As3 Cu1 Ge1 Si1 in Cm, monoclinic; HSE; formation energy -0.08 eV/atom